DFT results

[r2SCAN meta-GGA] low-density a-InGaZnO4 (ρ = 5.53 g/cm³), Zn atom (neighbours O at 1.87, 1.94, 2.01 and 2.14 Å; nearest metal Ga at 2.90 Å), defect-free, quenched sample 6 (remark: not checked against measurements; a learned potential made the glass): initial-state Zn 1s binding-energy shift (relative to its element's mean in the defect-free film) = 0.39 eV